| Formula | Space group | Functional | Remark | Result |
|---|---|---|---|---|
| monoclinic Cu2MnSnO4(010) slab | P2/m | r²SCAN+U | may be polar | surface energy 0.85 J/m2 |
| GeTe | Pnma | r²SCAN+rVV10 | - | calculated least direct gap 0.58 eV |